[HSE06-D3(BJ)//r2SCAN+rVV10] α-cristobalite SiO2(101) with 4.9 single Si-OH groups per nm², reaction O-Hf(NEtMe)3* + H2Se → O-Hf(NEtMe)2(SeH)* + HNEtMe (co-reactant's ligand exchange; following O-H* + Hf(NEtMe)4 → O-Hf(NEtMe)3* + HNEtMe; the grafted Hf is bonded to one O and one OH of the surface), surface cell area 1.63 nm² (remark: r2SCAN+rVV10 missed its lab check on barriers; a lower path may exist): transition-state energy relative to the adsorbed state = 0.65 eV, energy of the transition state above the separated reactants = 0.13 eV
[r2SCAN with semicore states] amorphous In-Ga-Zn oxide (In:Ga:Zn = 1:2:1), O atom (bonded to 3 In and 1 Ga at 1.85 to 2.53 Å), defect-free, quenched sample 2 (remark: such values missed their lab check; a learned potential made the glass; the sign means little, as η is near 1): ¹⁷O quadrupole coupling constant (C_Q) = 3.86 MHz
[HSE06 on r2SCAN geometries] amorphous In-Zn oxide (In:Zn = 1:5), Zn atom (bonded to 4 O; 3.53 Å from the defect) at an O vacancy (charge 0; the missing O was bonded to 1 In and 3 Zn; nearest metals Zn at 1.6 Å, Zn at 1.7 Å, In at 2.2 Å, Zn at 2.6 Å and Zn at 3.1 Å) (remark: such values missed their lab check; a learned potential made the glass): ⁶⁷Zn quadrupolar coupling constant C_Q = 15.0 MHz
[r2SCAN+rVV10] a 3-atom Pt cluster on bare TaC(100), lowest form found, unreacted with the surface (remark: this method missed its lab check): energy per atom to break the cluster up completely into isolated adatoms on the surface = 0.47 eV, energy to remove one atom from the cluster as an isolated adatom = 0.70 eV, excess energy per atom relative to the bulk metal = 0.57 eV, E_bind per atom, free-atom reference (positive = stable) = 5.54 eV
[HSE06-D3(BJ)//r2SCAN+rVV10] amorphous HfO2 with 6.7×10¹⁴ OH/cm², reaction MoCl5 → MoCl4* + Cl* at a full inhibitor layer of aniline (bound by aniline + OH* → C6H6N* + H2O; 4.2 per nm²), 1.19 nm² surface unit cell (remark: not checked against measurements; a surface atom is drawn up, over an unknown barrier; one patch of a glass that a learned potential made): adsorbed-product state energy with respect to the isolated reactants = -0.38 eV
[RPBE//r2SCAN+rVV10] Cl-adsorbed RuAl(110) (θ = 4.0 Cl/nm², initially adsorbate-free surface), reaction HCl(g) → Cl(surface) + 1/2 H2(g), surface unit cell of 1.00 nm² (remark: r2SCAN+rVV10 missed its lab check; r2SCAN+rVV10's magnetism here may be an artefact): cumulative average reaction energy up to this coverage, starting from zero = -0.90 eV
[r2SCAN+rVV10] clean Si(111)-2×2 with adatoms, band of the antisymmetric Si-H stretch of SiH3 bonded to Si (one mode per cell) at the reacting site after the step Si2H6(g) → Si2H5* + H* (at an adatom and the nearest rest atom (bare Si and bare Si)), 1.5 nm² supercell (remark: the product may have lower forms): avg. bond length (stretching bonds) = 1.485 Å, k∥ (Cartesian, interatomic, along the bond) = 16.6 eV/Å²
[DFT-HSE06] interstitial sulfur embedded within a suspended 2H-phase WS2 monolayer subjected to 2% equibiaxial compression (remark: the same atoms are lower as another defect; such sites, shapes and spins missed their lab check): total spin moment, charge state +2 = 0.0 μB, total spin moment, charge state +1 = 1 μB, total spin moment, charge state 0 = 0.0 μB
[DFT-r2SCAN] Cl_O defect in a-In-Ga-Zn-O with a cation ratio of In:Ga:Zn = 5:1:6, oxygen position formerly bound to gallium (1.84 Å) and indium (2.06, 2.16 Å), electron chemical potential at the CBM, atomic references ½Cl2 and ½O2 (remark: a learned potential made the glass; not checked against measurements; one site in one model): formation energy in charge state +1 = 1.55 eV
[HSE06 + transition-state theory with a kT/h prefactor] O vacancy adjacent to the Si(001)/SiO2 interface in model 2, 5.0 Å into the amorphous SiO2 from interface 1, total charge +1, reaction: Si-H-Si → Si-Si + H on a nearby anion (remark: one path at one site in one model; the products have a lower arrangement; not checked against measurements): log10 of the reverse-reaction rate per second with zero-point vibrational energy correction, 125 °C = -1.3, log10 of the reverse-reaction rate per second with zero-point vibrational energy correction, 400 °C = 4.7
[TASK on r2SCAN geometries] In2O3 (Ia-3) at a substitutional Ge doping level of 1.9×10²¹/cm³ (6.25% of In positions), neutral dopant in a periodic supercell, site coordinated by 6 O, undoped r2SCAN lattice parameters, site symmetry -3, without SOC (remark: the same calculation in HSE06 missed its lab check; another form is close in energy, and other methods may prefer it): optical band gap widening of the undoped host with the same number of electrons in the rigid-band model = 1.623 eV, optical mass for the same number of electrons added to the frozen bands of the undoped host = 0.461 m0, rigid-band unscreened plasma energy of the pristine host at equal electron density = 2.39 eV
[r2SCAN + SOC + Boltzmann transport with a constant mean free path] tetragonal CuHf4P in P4/mcc, r²SCAN geometry (remark: the same calculation in r2SCAN missed its lab check): ordinary low-field Hall coefficient RH for B ∥ a at 295 K (negative for electrons) = 2.72 ×10⁻¹⁰ m³/C, normal Hall coefficient at 295 K in a weak magnetic field parallel to c (negative for n-type conduction) = 2.71 ×10⁻¹⁰ m³/C, low-field ordinary Hall constant at 295 K, averaged over field directions (positive if hole-like) = 2.72 ×10⁻¹⁰ m³/C
[r2SCAN-D4//PBE0-D3(BJ)] gas-phase reaction Si(NMe2)3(NiPr2) → SiH(NMe2)3 + iPrN=CMe2 (remark: not checked against measurements): ΔH‡ (298 K), one step = 288.0 kJ mol⁻¹
[r2SCAN on r2SCAN+rVV10 geometries] clean C54-TiSi2(001), intact adsorbed H2O, θ = 0.64 nm⁻² (remark: the thin slab distorts; the surface is metastable, as it has a lower form): work function (WF) of the surface with the adsorbed species = 3.47 eV
[r2SCAN+rVV10 on rescaled rev-vdW-DF2 geometries] F in place of one W atom in the top plane of the W(110) surface, F relaxes off the site (remark: the same calculation in rev-vdW-DF2 missed its lab check on pure metals; metastable, as the impurity lies lower away from the site): reaction energy for substituting F for W, consuming HF(g) and yielding ½ H2(g) and W(s) = 0.19 eV, energy of the impurity at this site relative to the same kind of site 4.4 Å deep (negative means more stable here) = -4.73 eV
[transition-state theory on optB88-vdW//r2SCAN+rVV10] Cu2O(100) with 5.6 bridging OH per 100 Å² (model for the native oxide on copper), reaction Hf(NMe2)4 → Hf(NMe2)3* + NMe2* (Hf(NMe2)4 = tetrakis(dimethylamido)hafnium) at a full inhibitor layer of 3-hexyne (bound by hexyne + H* → C6H11*; 2.8 per nm²), less one molecule per cell,, surface cell area 1.43 nm², p = 10 Pa (remark: not checked against measurements; a product has no bond to the surface, and might desorb; an unconfirmed saddle; the product can fall back, so it assumes a further step that takes 1 s; with estimated vibrations): log10 of the site-normalized net reaction rate in s⁻¹ at 150 °C, with competing channels neglected = -8.3, log10 of the site-normalized net reaction rate in s⁻¹ at 250 °C, with competing channels neglected = -10.2, log10 of the site-normalized net reaction rate in s⁻¹ at 350 °C, with competing channels neglected = -11.7